Simulation summary

TiF3 (space group C2/c) by r2SCAN+U shifted to the HSE06 gap → refractive index at 589 nm (perpendicular to the bc plane) 1.59, refractive index at 589 nm (along b) 1.60, refractive index at 589 nm (along c) 1.63
monoclinic CuZn2 intermetallic (space group C2/m) by r2SCAN meta-GGA → states at the Fermi level per eV per atom of its element (Cu 3d) 0.073, states at the Fermi level per eV per atom of its element (Zn 3d) 0.006
triclinic C8H14N2O2 (space group P-1) by r2SCAN+rVV10 shifted to the HSE06 gap → refractive index at 589 nm (at 29° from a) 1.55, refractive index at 589 nm (at 46° from b) 1.69, refractive index at 589 nm (at 48° from c) 1.91
monoclinic lithium molybdate(IV) (space group C2/m) by HSE06 hybrid DFT → calculated band gap 1.50 eV
monoclinic C4H10Cl2CuN2O4 (space group C2/c) by HSE06 hybrid DFT → sizes of the largest moments within atomic spheres (Cu) 0.73 μB
tetragonal La2ZnGa10 intermetallic (space group I4/mmm) by r2SCAN meta-GGA → quadrupole coupling size (Zn) 1.18 MHz, highest NQR line (Zn) 0.353 MHz
Ti3CSe3 (space group P21/m) by r2SCAN meta-GGA → field gradient Vzz (C) -0.43 ×10²¹ V/m², field gradient's asymmetry (C) 0.29
monoclinic C16H16O5 (space group P21) by r2SCAN with spin–orbit coupling → valence spin splitting 0.00 meV, conduction spin splitting 0.00 meV